Simulation summary

harmonic transition-state theory on r2SCAN+rVV10//rev-vdW-DF2 gives CHCC* dissociation into CH* and C2* on Ru(10-15) (remark: the same calculation in rev-vdW-DF2 missed its lab check on barriers) a log10 of the forward rate coefficient in s⁻¹ at 200 °C of 1.6, a log10 of the forward rate coefficient in s⁻¹ at 300 °C of 3.6, a log10 of the forward rate coefficient in s⁻¹ at 400 °C of 5.0 and a log10 of the backward rate constant in site⁻¹ s⁻¹ at 300 °C and unit coverages of -3.2.

harmonic transition-state theory on rev-vdW-DF2 predicts that the reaction CH2C* → CHC* + H* on Mo(321) (remark: this method missed its lab check on barriers) has a log10 of the forward rate coefficient in s⁻¹ at 200 °C of 9.6, a log10 of the forward rate coefficient in s⁻¹ at 300 °C of 10.3, a log10 of the forward rate coefficient in s⁻¹ at 400 °C of 10.7 and a log10 of the backward rate constant in site⁻¹ s⁻¹ at 300 °C and unit coverages of 3.0.